Calculated properties

Formula; Case; Functional; Remark; Result
polar orthorhombic (Pca21) Hf0.5Zr0.5O2 with Si on 6.25% of the cation sites and uncompensated vacancies on 1.56% of the O sites; stress-free, one quasi-random Hf15Zr15Si2O63 cell; DFT-LDA; not checked against measurements; "mean static permittivity (at fixed strain) 25.8; mean optical permittivity 5.31; static permittivity along the long axis a (at fixed strain) 19.2; static permittivity along b (at fixed strain) 27.2; static permittivity along the polar axis c (at fixed strain) 31.0"
bare (111) face of copper; "reaction AlMe3 → C3H8Al* + H* (by C-H scission; AlMe3 = trimethylaluminium) at a full inhibitor layer of butanethiol (bound by BuSH → C4H9S* + ½ H2; 6.1 per nm²), less one molecule per cell,, 10 Pa gas pressure, 1.48 nm² cell"; transition-state theory on r2SCAN+rVV10; "not checked against measurements; an unconfirmed saddle; assumes that the H is carried off; with estimated vibrations"; "log10 of the net rate per site in s⁻¹, ignoring competing reactions (150 °C) -6.2; log10 of the net rate per site in s⁻¹, ignoring competing reactions (250 °C) -5.1; log10 of the net rate per site in s⁻¹, ignoring competing reactions (350 °C) -4.3"